Within r2SCAN+rVV10, Y4GeBiTe2 (space group P2/m) is found to have a partial DOS of Te 5p states at E_F per eV and Te atom of 0.055. Fe3Pd12Cu (space group P4/mmm) was studied in DFT-r2SCAN, where its cell volume per atom equals 14.3 Å³/atom. Within DFT-HSE06, RbSr2PuO5 (space group Immm) is found to have a theoretical minimum direct band gap of 2.95 eV. Within r2SCAN+rVV10, CsAcMgTe3 (space group P21/m) is found to have a mean net atomic charge of Cs from Bader analysis of 0.79 e, a mean net atomic charge of Mg from Bader analysis of 1.60 e, a mean net atomic charge of Ac from Bader analysis of 1.91 e and a mean net atomic charge of Te from Bader analysis of -1.43 e. Sc6C2ON2 (space group C2/m) was studied in DFT-r2SCAN, where its theoretical energy gap equals 0.00 eV. Within r2SCAN+U, Cs3UCl8 (space group P63mc) is found to have a mean net atomic charge of Cs from Bader analysis of 0.88 e, a mean net atomic charge of U from Bader analysis of 2.56 e and a mean net atomic charge of Cl from Bader analysis of -0.65 e. Li2BiSbTe4 (space group P2/m) was studied in r2SCAN+rVV10 shifted to the HSE06 gap, where its n(589 nm) for E ⊥ bc equals 5.23, its index of refraction for c-polarized light (589 nm) equals 5.78 and its index of refraction for b-polarized light (589 nm) equals 5.93. Within r2SCAN+U, TaVF6 (space group R-3m) is found to have a Curie temperature (Tc) of 47 K, a mean-field ordering temperature of 71 K, a Θ_CW of -71 K, an energy width of the spin-wave spectrum of 43 meV, a spin-wave stiffness of 79 meV Å² and an exchange stiffness of 0.48 pJ/m. W2Co3Si Laves phase was studied in DFT-r2SCAN, where its DOS(E_F) equals 0.88 per eV per atom. LaRhIn (space group C2/m) was studied in DFT-r2SCAN, where its mean net atomic charge of La from Bader analysis equals 1.36 e, its mean net atomic charge of Rh from Bader analysis equals -1.11 e and its mean net atomic charge of In from Bader analysis equals -0.25 e. Rb2CaPaSe4 (space group P2/m) was studied in r2SCAN+rVV10 shifted to the HSE06 gap, where its long-wavelength refractive index equals 2.12, its electronic dielectric constant equals 4.48, its refractive index at 589 nm equals 2.21, its birefringence in the long-wavelength limit equals 0.103, its optical anisotropy Δn (589 nm) equals 0.135 and its threshold energy for direct absorption of 1 per micrometer equals 2.46 eV. Ba2La3Ti3NbO15 (space group P3c1) was studied in DFT-r2SCAN, where its enthalpy of formation equals -3.50 eV atom⁻¹.